| compound | system | theory | mean net Bader charge of Y [e] | mean net Bader charge of Zr [e] | mean net Bader charge of O [e] |
|---|---|---|---|---|---|
| polar orthorhombic (Pca21) ZrO2 with Y on 6.25% of the cation sites and compensating vacancies on 1.56% of the O sites | (001) thin film under -1% biaxial strain, one quasirandom Zr30Y2O63 supercell | r²SCAN+rVV10 | 2.23 | 2.69 | -1.35 |